Calculations on Y2Pt9Ge3 in C2/c with r2SCAN yield a bulk modulus of 185 GPa.
Calculations on Th2HgC in R3m with r2SCAN yield a bulk modulus of 83 GPa.
Calculations on the (010) face of β-lithium gallium oxide (atoms: as cut) with band alignment in G0W0 (on r²SCAN's bands) yield an ionisation energy by G0W0 of 8.26 eV and an electron affinity by G0W0 of 2.04 eV.
Calculations on LaIr6Si4 in P-6m2 with r2SCAN yield a mean energy of a set of vacancies of 1.65 eV.
Calculations on beta-magnesium arsenide in P-3m1 (element: H) with HSE06 yield a mean binding energy of H in the voids of -0.23 eV, a swelling on filling with H of 119 % and a theoretical band gap once filled with H of 0.87 eV.
Calculations on ZnSiAsP in I212121 with the study of doping limits (r²SCAN, against HSE06's band edges) yield a n-type doping limit below the conduction-band bottom of 0.16 eV and a p-type doping limit above the valence-band top of -0.20 eV.
With r2SCAN, we obtain for Heusler Ni2TiGa in Fm-3m a density of 7.87 g/cm³, an energy above competing phases of -41 meV/atom, a cohesive energy of 4.76 eV/atom and a states at Fermi level of 0.84 per eV per atom.
Calculations on pyrite-type SiN2 (anion: N) with r2SCAN yield an energy of hydrolysis to NH3 of -1.23 eV per H₂O.